DFT results

## junction of (110)-oriented bcc V with (111)-oriented fcc Cu, listed from the bottom up, matched at 5:6 surface cells, strained by up to 1.9%, each crystal's close-packed rows turned from the last one's by 19°
DFT (r2SCAN) results
remark: an idealized interface
net charge per unit area of the bottom V from Bader analysis: 4.3 e/nm²
Bader charge transfer per unit area, top Cu (positive when this Cu donates electrons): -4.3 e/nm²